{"compound": "tetragonal RhTa", "space_group": "P4/mmm", "experimental value": "RhTa (phase not stated): band gap = 0 eV (a metal, no gap)", "method": "M11-L", "theoretical bandgap energy [eV]": 0.00}